Relaxed structures from a DFT study of the reaction O-H* + Cu(hfac)2 → O-Cu(hfac)* + Hhfac (first ligand exchange) on hydroxylated α-Al2O3(0001), with 15.3 bridging OH per nm²

They can include metastable forms and reference structures, such as a clean host or a free molecule. Learned potentials proposed many of the starting structures, and made any amorphous part.

A slab (Al49C5CuF6H21O86, net moment 1 μB), relaxed in r2SCAN+rVV10 with the first 35 atoms held:
168
Lattice="12.5758 0 0 -6.2879 10.891 0 0 0 25" pbc="T T F"
Al 0.001 0 6
Al 8.085 1.556 6
Al 3.594 3.112 6
Al -0.897 4.668 6
Al 7.187 6.224 6
Al 2.696 7.78 6
Al -1.796 9.335 6
O 11.002 0.59 6.137
O 1.299 1.069 6.137
O 3.871 1.453 6.137
O 6.511 2.146 6.137
O 9.383 2.625 6.137
O -0.621 3.009 6.137
O 2.019 3.702 6.137
O 4.892 4.181 6.137
O 7.464 4.565 6.137
O -2.472 5.258 6.137
O 0.401 5.737 6.137
O 2.972 6.121 6.137
O 5.612 6.814 6.137
O -4.091 7.293 6.137
O -1.519 7.677 6.137
O 1.121 8.369 6.137
O 3.994 8.848 6.137
O 6.565 9.233 6.137
O -3.37 9.925 6.137
O -0.498 10.404 6.137
O 2.074 10.789 6.137
Al 5.391 1.038 7.002
Al 0.899 2.594 7.002
Al 8.984 4.149 7.002
Al 4.492 5.705 7.002
Al 0.001 7.261 7.002
Al -4.491 8.817 7.002
Al 3.594 10.373 7.002
Al 2.696 0.519 7.28
Al 10.78 2.076 7.282
Al 6.289 3.63 7.28
Al 1.796 5.187 7.281
Al -2.693 6.742 7.28
Al 5.39 8.299 7.28
Al 0.898 9.854 7.282
O 4.273 0.064 8.279
O 6.788 0.557 8.276
O 9.598 0.933 8.279
O -0.216 1.621 8.28
O 2.296 2.117 8.279
O 5.104 2.487 8.275
O 7.868 3.178 8.28
O 10.382 3.671 8.277
O 0.616 4.044 8.278
O 3.376 4.736 8.28
O 5.889 5.229 8.28
O 8.699 5.6 8.277
O -1.115 6.289 8.277
O 1.402 6.782 8.277
O 4.209 7.159 8.28
O 6.967 7.843 8.283
O -3.095 8.337 8.277
O -0.285 8.712 8.276
O 2.485 9.4 8.286
O 4.992 9.893 8.284
O -4.775 10.267 8.277
Al 0.003 0.003 9.149
Al 3.593 3.113 9.146
Al 7.191 6.219 9.149
Al 8.085 1.554 9.151
Al -0.896 4.669 9.152
Al 2.697 7.774 9.153
Al -1.797 9.332 9.152
Al 5.384 1.035 9.607
Al 0.898 2.601 9.618
Al 8.982 4.149 9.613
Al 4.486 5.701 9.606
Al -0.007 7.262 9.612
Al -4.49 8.813 9.608
Al 3.589 10.375 9.616
O 1.302 8.271 10.45
O 8.358 0.124 10.462
O 11.184 0.476 10.475
O 1.112 0.964 10.466
O 3.859 1.665 10.457
O 6.695 2.031 10.456
O 9.197 2.521 10.468
O -0.621 3.231 10.464
O 2.204 3.597 10.479
O 4.706 4.062 10.452
O 7.453 4.79 10.459
O -2.288 5.143 10.465
O 0.215 5.636 10.456
O 2.992 6.353 10.475
O 5.773 6.705 10.482
O 8.291 7.181 10.466
O -1.528 7.898 10.458
O 3.811 8.744 10.499
O 6.567 9.46 10.459
O -3.192 9.806 10.469
O -0.694 10.298 10.462
Al 2.691 0.501 11.392
Al 10.78 2.08 11.399
Al 6.288 3.618 11.379
Al 1.795 5.216 11.412
Al -2.69 6.731 11.394
Al 5.409 8.309 11.356
Al 0.883 9.867 11.382
Al 12.552 0.031 11.72
Al 8.062 1.582 11.724
Al 3.564 3.087 11.706
Al -0.904 4.681 11.722
Al 7.162 6.235 11.721
Al 2.617 7.809 11.726
Al -1.824 9.343 11.727
O 5.116 2.638 12.548
H 4.158 5.081 12.506
O -0.274 8.873 12.549
O 6.917 0.46 12.595
H 4.818 0.585 12.646
O 9.599 1.095 12.571
O -0.429 1.539 12.63
O 2.439 1.989 12.612
O 7.65 3.104 12.616
O -2.038 3.556 12.609
O 0.638 4.233 12.584
O 3.285 4.643 12.609
O 5.989 5.12 12.568
O 8.695 5.758 12.566
O -1.316 6.202 12.62
O 1.611 6.64 12.637
O 6.74 7.754 12.612
O -2.952 8.212 12.607
H 7.496 8.367 12.649
O 2.248 9.352 12.619
O 5.164 9.758 12.631
H 2.977 9.994 12.632
O -4.78 10.429 12.575
O -2.227 10.866 12.625
H 0.316 2.163 12.685
H 8.393 3.729 12.656
H -0.549 6.8 12.665
O 4.1 7.394 12.801
H 7.271 0.178 13.442
H -2.581 7.933 13.447
H 4.257 8.107 13.429
H 5.66 9.492 13.412
H 9.771 1.348 13.479
H 2.805 1.719 13.458
H 5.32 2.826 13.464
H -1.657 3.302 13.453
H 0.702 4.653 13.451
H 6.252 4.901 13.465
H 8.869 5.964 13.484
H -0.067 9.035 13.468
H -4.616 10.705 13.477
Cu 2.826 6.251 13.989
O 1.521 5.192 15.086
O 4.224 5.917 15.274
F 6.413 4.049 15.438
F -0.296 3.381 15.474
F 1.291 1.906 15.571
C 1.931 4.194 15.724
C 4.258 4.855 15.945
C 0.883 3.106 16.031
C 3.226 3.953 16.19
C 5.659 4.513 16.472
H 3.423 3.061 16.766
F 6.275 5.585 16.964
F 0.698 2.981 17.356
F 5.654 3.561 17.41

A slab (Al49C5CuF6H21O86, net moment 1 μB), relaxed in r2SCAN+rVV10 with the first 35 atoms held:
168
Lattice="12.5758 0 0 -6.2879 10.891 0 0 0 25" pbc="T T F"
Al 0.001 0 6
Al 8.085 1.556 6
Al 3.594 3.112 6
Al -0.897 4.668 6
Al 7.187 6.224 6
Al 2.696 7.78 6
Al -1.796 9.335 6
O 11.002 0.59 6.137
O 1.299 1.069 6.137
O 3.871 1.453 6.137
O 6.511 2.146 6.137
O 9.383 2.625 6.137
O -0.621 3.009 6.137
O 2.019 3.702 6.137
O 4.892 4.181 6.137
O 7.464 4.565 6.137
O -2.472 5.258 6.137
O 0.401 5.737 6.137
O 2.972 6.121 6.137
O 5.612 6.814 6.137
O -4.091 7.293 6.137
O -1.519 7.677 6.137
O 1.121 8.369 6.137
O 3.994 8.848 6.137
O 6.565 9.233 6.137
O -3.37 9.925 6.137
O -0.498 10.404 6.137
O 2.074 10.789 6.137
Al 5.391 1.038 7.002
Al 0.899 2.594 7.002
Al 8.984 4.149 7.002
Al 4.492 5.705 7.002
Al 0.001 7.261 7.002
Al -4.491 8.817 7.002
Al 3.594 10.373 7.002
Al 2.695 0.517 7.281
Al 10.779 2.073 7.282
Al 6.291 3.63 7.28
Al 1.796 5.19 7.278
Al -2.694 6.744 7.28
Al 5.39 8.298 7.281
Al 0.9 9.854 7.282
O 4.272 0.069 8.285
O 6.786 0.56 8.279
O 9.599 0.933 8.28
O -0.217 1.621 8.285
O 2.295 2.115 8.282
O 5.105 2.487 8.28
O 7.871 3.175 8.282
O 10.386 3.667 8.283
O 0.613 4.041 8.279
O 3.378 4.73 8.274
O 5.895 5.225 8.276
O 8.703 5.597 8.279
O -1.118 6.291 8.276
O 1.399 6.784 8.276
O 4.213 7.157 8.272
O 6.973 7.842 8.281
O -3.094 8.34 8.277
O -0.288 8.716 8.277
O 2.479 9.402 8.278
O 4.992 9.894 8.277
O -4.777 10.269 8.281
Al 3.594 3.114 9.139
Al -0.899 4.672 9.147
Al 8.087 1.551 9.155
Al 7.195 6.219 9.153
Al 2.702 7.785 9.162
Al -1.799 9.335 9.155
Al 6.284 10.885 9.153
Al 5.386 1.039 9.614
Al 0.893 2.589 9.607
Al 8.986 4.144 9.616
Al 4.505 5.708 9.597
Al -0.006 7.273 9.608
Al -4.497 8.811 9.614
Al 3.586 10.366 9.618
O 0.202 5.619 10.437
O 2.987 6.349 10.425
O 8.356 0.123 10.463
O 11.183 0.47 10.473
O 1.101 0.962 10.476
O 3.852 1.684 10.472
O 6.692 2.036 10.47
O 9.204 2.518 10.475
O -0.604 3.219 10.496
O 2.193 3.606 10.471
O 4.711 4.073 10.455
O 7.468 4.784 10.465
O -2.281 5.135 10.471
O 5.804 6.692 10.463
O 8.308 7.182 10.467
O -1.524 7.905 10.461
O 1.301 8.262 10.457
O 3.799 8.74 10.468
O 6.555 9.443 10.465
O -3.194 9.814 10.469
O -0.693 10.304 10.47
Al 1.806 5.258 11.303
Al 2.677 0.515 11.378
Al 10.785 2.061 11.406
Al 6.298 3.628 11.392
Al -2.677 6.739 11.392
Al 5.37 8.269 11.397
Al 0.899 9.853 11.391
Al 8.064 1.573 11.729
Al 3.59 3.141 11.695
Al -0.903 4.676 11.723
Al 7.178 6.239 11.724
Al -1.824 9.371 11.734
Al 6.241 10.855 11.724
Al 2.635 7.774 11.77
O 4.033 0.019 12.619
O 6.93 0.451 12.605
O 9.604 1.099 12.571
O 2.366 2.087 12.609
O 5.1 2.651 12.571
O 7.661 3.095 12.63
O -2 3.543 12.627
O 3.215 4.669 12.592
O 6.043 5.108 12.604
H 3.952 5.309 12.606
O 8.722 5.763 12.571
O -1.284 6.206 12.609
O 1.519 6.628 12.556
H -0.507 6.796 12.611
O 4.207 7.3 12.552
O 6.766 7.752 12.624
O -2.934 8.222 12.617
H 7.518 8.366 12.646
O -0.283 8.897 12.561
O 2.258 9.321 12.631
O 5.119 9.739 12.611
O -4.771 10.452 12.562
H 4.789 0.63 12.66
O -0.452 1.461 12.671
H 1.087 3.432 12.746
H 8.405 3.72 12.66
O 0.673 4.309 12.67
H 3.023 9.919 12.656
H 0.397 1.907 12.753
H 7.294 0.163 13.445
H -2.536 7.94 13.445
H 9.777 1.319 13.486
H 2.691 1.816 13.474
H 5.262 2.91 13.478
H -1.634 3.293 13.478
H 6.402 4.852 13.457
H 8.872 6.019 13.481
H 4.286 7.536 13.478
H -0.065 9.051 13.479
H 5.465 9.458 13.461
H -4.569 10.59 13.487
Cu 1.665 5.479 13.998
O 2.946 6.525 15.09
O 1.635 4.044 15.289
F 5.079 7.91 15.542
F 2.79 1.468 15.572
C 3.795 5.915 15.777
F 6.173 6.048 15.75
C 2.642 3.787 15.999
C 5.066 6.713 16.136
C 3.738 4.603 16.262
C 2.625 2.367 16.579
H 4.547 4.232 16.873
F 1.46 2.096 17.165
F 3.602 2.144 17.464
F 5.157 6.907 17.46

A slab (Al49C5CuF6H21O86, net moment 1 μB), relaxed in r2SCAN+rVV10 with the first 35 atoms held:
168
Lattice="12.5758 0 0 -6.2879 10.891 0 0 0 25" pbc="T T F"
Al 0.001 0 6
Al 8.085 1.556 6
Al 3.594 3.112 6
Al -0.897 4.668 6
Al 7.187 6.224 6
Al 2.696 7.78 6
Al -1.796 9.335 6
O 11.002 0.59 6.137
O 1.299 1.069 6.137
O 3.871 1.453 6.137
O 6.511 2.146 6.137
O 9.383 2.625 6.137
O -0.621 3.009 6.137
O 2.019 3.702 6.137
O 4.892 4.181 6.137
O 7.464 4.565 6.137
O -2.472 5.258 6.137
O 0.401 5.737 6.137
O 2.972 6.121 6.137
O 5.612 6.814 6.137
O -4.091 7.293 6.137
O -1.519 7.677 6.137
O 1.121 8.369 6.137
O 3.994 8.848 6.137
O 6.565 9.233 6.137
O -3.37 9.925 6.137
O -0.498 10.404 6.137
O 2.074 10.789 6.137
Al 5.391 1.038 7.002
Al 0.899 2.594 7.002
Al 8.984 4.149 7.002
Al 4.492 5.705 7.002
Al 0.001 7.261 7.002
Al -4.491 8.817 7.002
Al 3.594 10.373 7.002
Al 2.694 0.519 7.28
Al 10.781 2.076 7.282
Al 6.29 3.631 7.281
Al 1.796 5.186 7.279
Al -2.695 6.741 7.28
Al 5.391 8.299 7.282
Al 0.9 9.856 7.28
O 4.28 0.064 8.283
O 6.791 0.557 8.282
O 9.6 0.933 8.279
O -0.214 1.621 8.28
O 2.3 2.112 8.271
O 5.11 2.486 8.278
O 7.868 3.175 8.281
O 10.381 3.671 8.278
O 0.613 4.048 8.278
O 3.377 4.734 8.281
O 5.889 5.226 8.277
O 8.698 5.6 8.278
O -1.119 6.293 8.275
O 1.4 6.788 8.276
O 4.205 7.155 8.281
O 6.969 7.845 8.278
O -3.092 8.337 8.278
O -0.284 8.714 8.284
O 2.478 9.401 8.284
O 4.994 9.895 8.281
O -4.773 10.267 8.277
Al 3.597 3.104 9.144
Al 2.696 7.78 9.149
Al -1.802 9.335 9.149
Al 0.006 0 9.158
Al 8.091 1.556 9.153
Al -0.904 4.67 9.161
Al 7.186 6.221 9.15
Al 5.393 1.034 9.615
Al 0.891 2.588 9.609
Al 8.981 4.15 9.617
Al 4.49 5.703 9.61
Al -0.011 7.274 9.598
Al -4.496 8.819 9.61
Al 3.605 10.377 9.614
O 2.212 3.581 10.443
O 0.2 5.661 10.442
O 8.371 0.122 10.461
O 11.192 0.486 10.471
O 1.12 0.963 10.462
O 3.875 1.671 10.463
O 6.698 2.027 10.473
O 9.2 2.522 10.472
O -0.614 3.242 10.463
O 4.707 4.072 10.464
O 7.454 4.785 10.461
O -2.287 5.142 10.471
O 2.957 6.339 10.47
O 5.792 6.703 10.464
O 8.288 7.183 10.456
O -1.524 7.896 10.476
O 1.304 8.251 10.484
O 3.818 8.737 10.464
O 6.57 9.461 10.465
O -3.182 9.816 10.462
O -0.672 10.288 10.48
Al 1.759 5.156 11.315
Al 2.7 0.518 11.398
Al 10.791 2.091 11.401
Al 6.292 3.625 11.392
Al -2.729 6.721 11.377
Al 5.412 8.308 11.4
Al 0.927 9.856 11.369
Al -0.014 0.037 11.734
Al 8.07 1.577 11.728
Al 3.578 3.131 11.714
Al 7.143 6.24 11.724
Al 2.733 7.791 11.724
Al -1.82 9.344 11.713
Al -0.882 4.702 11.76
O 6.949 0.416 12.613
O 9.609 1.108 12.576
O -0.413 1.56 12.627
O 2.45 2.013 12.591
O 5.111 2.652 12.568
O 7.656 3.092 12.632
O -2.02 3.566 12.626
O 0.655 4.341 12.577
O 3.182 4.686 12.59
O 6.019 5.107 12.604
H 3.934 5.307 12.613
O 8.673 5.751 12.557
O -1.408 6.208 12.649
O 4.249 7.314 12.557
O 6.773 7.77 12.621
O -2.975 8.231 12.577
H 7.534 8.374 12.643
O -0.27 8.814 12.617
O 2.283 9.313 12.609
O 5.142 9.789 12.602
O -4.763 10.452 12.578
O -2.203 10.858 12.63
H 4.823 0.6 12.657
H 0.324 2.194 12.691
H 8.404 3.712 12.662
O 1.588 6.716 12.702
H -0.823 6.966 12.733
H 3.035 9.93 12.657
H 0.808 7.295 12.751
H 7.37 0.147 13.434
H -1.602 3.299 13.45
H 9.786 1.368 13.479
H 2.758 1.754 13.462
H 5.287 2.884 13.48
H 6.385 4.855 13.455
H 8.88 5.953 13.469
H 4.374 7.447 13.497
H -2.716 7.995 13.469
H -0.166 9.223 13.48
H 5.483 9.51 13.455
H -4.611 10.711 13.488
Cu 1.505 5.182 14
O 1.209 3.675 15.212
O 2.677 6.059 15.267
F 2.405 1.033 15.515
F 5.367 6.559 15.536
C 2.104 3.322 16.014
C 3.39 5.382 16.05
C 1.961 1.869 16.494
C 3.207 4.06 16.457
C 4.604 6.16 16.575
F 0.692 1.556 16.738
H 3.902 3.615 17.15
F 4.217 7.257 17.236
F 5.384 5.438 17.39
F 2.68 1.602 17.59

A slab (Al49C5CuF6H21O86, net moment 1 μB), relaxed in r2SCAN+rVV10 with the first 35 atoms held:
168
Lattice="12.5758 0 0 -6.2879 10.891 0 0 0 25" pbc="T T F"
Al 0.001 0 6
Al 8.085 1.556 6
Al 3.594 3.112 6
Al -0.897 4.668 6
Al 7.187 6.224 6
Al 2.696 7.78 6
Al -1.796 9.335 6
O 11.002 0.59 6.137
O 1.299 1.069 6.137
O 3.871 1.453 6.137
O 6.511 2.146 6.137
O 9.383 2.625 6.137
O -0.621 3.009 6.137
O 2.019 3.702 6.137
O 4.892 4.181 6.137
O 7.464 4.565 6.137
O -2.472 5.258 6.137
O 0.401 5.737 6.137
O 2.972 6.121 6.137
O 5.612 6.814 6.137
O -4.091 7.293 6.137
O -1.519 7.677 6.137
O 1.121 8.369 6.137
O 3.994 8.848 6.137
O 6.565 9.233 6.137
O -3.37 9.925 6.137
O -0.498 10.404 6.137
O 2.074 10.788 6.137
Al 5.39 1.038 7.002
Al 0.899 2.594 7.002
Al 8.984 4.149 7.002
Al 4.492 5.705 7.002
Al 0.001 7.261 7.002
Al -4.49 8.817 7.002
Al 3.594 10.373 7.002
Al 2.695 0.521 7.281
Al 10.782 2.076 7.281
Al 6.286 3.631 7.281
Al 1.798 5.186 7.284
Al -2.692 6.742 7.28
Al 5.389 8.3 7.28
Al 0.897 9.853 7.279
O 4.275 0.063 8.279
O 6.788 0.558 8.279
O 9.595 0.933 8.281
O -0.215 1.621 8.279
O 2.301 2.114 8.279
O 5.105 2.488 8.281
O 7.866 3.179 8.283
O 10.382 3.671 8.278
O 0.617 4.042 8.277
O 3.378 4.736 8.284
O 5.89 5.231 8.28
O 8.699 5.6 8.278
O -1.113 6.285 8.28
O 1.401 6.782 8.277
O 4.21 7.16 8.281
O 6.967 7.844 8.284
O -3.094 8.336 8.276
O -0.285 8.711 8.277
O 2.479 9.405 8.279
O 4.992 9.897 8.277
O -4.774 10.267 8.277
Al 0.003 0.003 9.149
Al 8.083 1.556 9.145
Al 7.187 6.222 9.144
Al 2.696 7.782 9.145
Al -1.796 9.329 9.148
Al 3.592 3.112 9.168
Al -0.89 4.663 9.155
Al 5.38 1.034 9.606
Al 0.906 2.597 9.617
Al 8.985 4.151 9.607
Al 4.479 5.709 9.62
Al 0 7.247 9.615
Al -4.493 8.82 9.608
Al 3.59 10.381 9.611
O 1.302 8.27 10.448
O 8.351 0.125 10.474
O 11.186 0.481 10.468
O 1.118 0.963 10.466
O 3.878 1.666 10.473
O 6.692 2.031 10.466
O 9.199 2.517 10.458
O -0.621 3.228 10.462
O 2.215 3.583 10.469
O 4.713 4.08 10.463
O 7.457 4.799 10.461
O -2.289 5.14 10.467
O 0.222 5.62 10.468
O 2.976 6.36 10.473
O 5.781 6.705 10.494
O 8.298 7.186 10.46
O -1.526 7.888 10.458
O 3.804 8.76 10.469
O 6.563 9.462 10.456
O -3.187 9.806 10.464
O -0.693 10.297 10.469
Al 6.286 3.632 11.349
Al 2.707 0.513 11.394
Al 10.787 2.075 11.388
Al 1.829 5.17 11.435
Al -2.689 6.721 11.394
Al 5.394 8.324 11.374
Al 0.882 9.855 11.374
Al -0.009 0.037 11.72
Al 8.077 1.588 11.711
Al -0.907 4.683 11.726
Al 7.179 6.273 11.709
Al 2.645 7.802 11.701
Al -1.836 9.312 11.717
Al 3.587 3.133 11.76
O -0.276 8.897 12.546
O 6.883 0.507 12.62
O 9.596 1.092 12.569
O -0.423 1.549 12.626
O 2.471 1.967 12.612
O 5.152 2.787 12.624
O 7.685 3.125 12.592
O 10.519 3.555 12.595
H 8.458 3.716 12.607
O 0.612 4.195 12.581
O 3.154 4.625 12.628
O 6.072 5.115 12.645
O 8.693 5.763 12.57
O -1.321 6.201 12.624
O 1.517 6.68 12.574
H -0.552 6.796 12.637
O 4.189 7.432 12.638
O 6.76 7.782 12.615
O -2.96 8.195 12.603
H 7.509 8.402 12.646
O 2.248 9.34 12.621
O 5.159 9.801 12.624
H 2.985 9.975 12.638
O -4.764 10.424 12.56
O -2.232 10.817 12.647
H 4.893 0.404 12.668
H 0.315 2.182 12.657
H 5.567 1.968 12.907
H -1.698 3.297 13.447
H 6.583 4.693 13.351
H 4.224 8.041 13.385
H 5.597 9.549 13.442
H 7.24 0.203 13.461
H 9.773 1.332 13.479
H 2.825 1.724 13.471
H 0.831 4.412 13.488
H 8.832 6.023 13.481
H 1.787 6.465 13.475
H -2.61 7.936 13.459
H -0.058 8.966 13.474
H -4.592 10.645 13.476
Cu 4.381 5.502 13.655
O 5.672 6.115 14.997
O 2.913 6.264 14.988
F 0.822 7.86 15.28
F 6.945 9.183 15.418
C 5.567 7.246 15.517
F 7.954 7.263 15.496
C 3.141 7.369 15.536
C 4.388 7.955 15.778
C 6.885 7.93 15.926
C 1.899 8.137 16.029
F 2.077 9.469 16.01
H 4.442 8.929 16.24
F 1.614 7.785 17.293
F 6.976 8.044 17.26

A slab (Al49C5CuF6H21O86, net moment 1 μB), relaxed in r2SCAN+rVV10 with the first 35 atoms held:
168
Lattice="12.5758 0 0 -6.2879 10.891 0 0 0 25" pbc="T T F"
Al 0.001 0 6
Al 8.085 1.556 6
Al 3.594 3.112 6
Al -0.897 4.668 6
Al 7.187 6.224 6
Al 2.696 7.78 6
Al -1.796 9.335 6
O 11.002 0.59 6.137
O 1.299 1.069 6.137
O 3.871 1.453 6.137
O 6.511 2.146 6.137
O 9.383 2.625 6.137
O -0.621 3.009 6.137
O 2.019 3.702 6.137
O 4.892 4.181 6.137
O 7.464 4.565 6.137
O -2.472 5.258 6.137
O 0.401 5.737 6.137
O 2.972 6.121 6.137
O 5.612 6.814 6.137
O -4.091 7.293 6.137
O -1.519 7.677 6.137
O 1.121 8.369 6.137
O 3.994 8.848 6.137
O 6.565 9.233 6.137
O -3.37 9.925 6.137
O -0.498 10.404 6.137
O 2.074 10.788 6.137
Al 5.39 1.038 7.002
Al 0.899 2.594 7.002
Al 8.984 4.149 7.002
Al 4.492 5.705 7.002
Al 0.001 7.261 7.002
Al -4.49 8.817 7.002
Al 3.594 10.373 7.002
Al 2.695 0.518 7.28
Al 10.778 2.073 7.281
Al 6.289 3.631 7.281
Al 1.799 5.188 7.281
Al -2.696 6.744 7.28
Al 5.39 8.299 7.281
Al 0.9 9.855 7.282
O 4.275 0.067 8.281
O 6.787 0.561 8.279
O 9.597 0.935 8.278
O -0.218 1.626 8.286
O 2.294 2.116 8.28
O 5.105 2.491 8.278
O 7.87 3.177 8.281
O 10.386 3.668 8.282
O 0.612 4.046 8.284
O 3.373 4.729 8.28
O 5.89 5.224 8.277
O 8.7 5.598 8.277
O -1.11 6.289 8.285
O 1.399 6.78 8.282
O 4.208 7.155 8.275
O 6.972 7.844 8.276
O -3.09 8.339 8.274
O -0.281 8.712 8.278
O 2.477 9.402 8.278
O 4.992 9.896 8.275
O -4.776 10.27 8.279
Al 3.593 3.11 9.147
Al -0.897 4.668 9.143
Al 7.186 6.221 9.15
Al -1.792 9.333 9.148
Al 8.086 1.554 9.157
Al 2.7 7.782 9.155
Al 6.284 10.887 9.155
Al 5.392 1.042 9.613
Al 0.89 2.591 9.61
Al 8.973 4.146 9.612
Al 4.497 5.711 9.609
Al 0.007 7.264 9.616
Al -4.5 8.816 9.607
Al 3.59 10.374 9.615
O 8.358 0.129 10.461
O 11.184 0.479 10.469
O 1.106 0.963 10.465
O 3.862 1.681 10.458
O 6.69 2.044 10.469
O 9.2 2.524 10.472
O -0.608 3.235 10.501
O 2.174 3.586 10.488
O 4.691 4.082 10.467
O 7.46 4.79 10.464
O -2.288 5.148 10.457
O 0.224 5.628 10.496
O 2.978 6.339 10.452
O 5.805 6.703 10.457
O 8.308 7.186 10.452
O -1.517 7.9 10.461
O 1.311 8.253 10.47
O 3.809 8.744 10.455
O 6.56 9.453 10.458
O -3.183 9.81 10.457
O -0.684 10.3 10.467
Al 2.688 0.506 11.343
Al 10.773 2.06 11.407
Al 6.284 3.641 11.41
Al 1.84 5.218 11.381
Al -2.701 6.753 11.378
Al 5.39 8.284 11.416
Al 0.911 9.853 11.391
Al 8.054 1.585 11.732
Al 3.589 3.158 11.713
Al -0.957 4.683 11.695
Al 7.181 6.249 11.717
Al 2.71 7.818 11.733
Al -1.811 9.362 11.722
Al 6.257 10.876 11.731
O -4.756 10.435 12.546
O 4.074 0.004 12.619
O 6.918 0.448 12.595
H 4.848 0.598 12.627
O 9.594 1.108 12.578
O -0.434 1.505 12.64
O 2.464 1.97 12.638
O 5.108 2.671 12.568
O 7.651 3.108 12.629
O -2.036 3.553 12.62
O 6.016 5.15 12.579
O 8.721 5.766 12.555
O -1.317 6.23 12.61
O 1.598 6.688 12.641
H -0.615 6.905 12.591
O 4.23 7.366 12.599
O 6.794 7.769 12.606
O -2.944 8.235 12.598
H 7.538 8.391 12.627
O -0.275 8.868 12.564
O 2.274 9.336 12.611
O 5.115 9.764 12.582
H 0.344 2.072 12.681
H 8.4 3.725 12.668
O 3.058 4.581 12.672
H 4.433 6.421 12.69
H 3.023 9.953 12.66
O 0.526 4.396 12.817
H 2.983 1.51 13.312
H 0.356 5.2 13.336
H 2.135 6.426 13.398
H -2.59 7.962 13.447
H 7.251 0.202 13.461
H 9.765 1.34 13.492
H 5.217 2.919 13.487
H -1.64 3.301 13.459
H 6.257 4.924 13.479
H 8.875 6 13.47
H -0.075 9.081 13.475
H 5.331 9.432 13.456
H -4.594 10.608 13.474
Cu 1.985 3.741 13.955
O 0.664 2.914 15.113
O 3.458 3.124 15.143
F 5.606 1.499 15.331
F 6.094 10.632 15.466
F 11.128 1.505 15.643
C 0.916 1.824 15.675
C 3.339 2.032 15.761
C -0.302 0.956 16.04
C 2.174 1.307 16.006
C 4.672 1.482 16.295
H 2.235 0.358 16.517
F 4.574 0.223 16.744
F 5.113 2.246 17.304
F -0.372 0.763 17.367
